First-principles data

With HSE06, we obtain for Cl at the N position (Cl$_\text{N}$) in AlN (charge +1, spin 1/2, about Cs symmetry, nucleus: Al with 3 N at 1.85 to 1.87 Å, 1 Cl at 2.46 Å and 2 Al at 2.59 to 2.60 Å, with the most spin) (remark: the isotropic part lacks core polarization) a ²⁷Al isotropic hyperfine coupling constant of 282 MHz and an axial part b of the aluminum-27 hyperfine interaction (A∥ = A$_{iso}$ + 2b) of 35.0 MHz. Calculations on the N–N complex (N$_\text{O}$–N$_\text{O}$) in alpha-Al$_{2}$O$_{3}$ (charge +1, spin 1/2, about C1 symmetry, nucleus: Al with 4 O at 1.76 to 2.22 Å and 2 N at 1.86 to 2.05 Å, 2.05 Å from the atom with the most spin) with DD-PBE0 on HSE06 geometries (remark: the isotropic part lacks core polarization) yield a ²⁷Al isotropic hyperfine coupling constant of -26.7 MHz and an axial part b of the aluminum-27 hyperfine interaction (A∥ = A$_{iso}$ + 2b) of 3.90 MHz.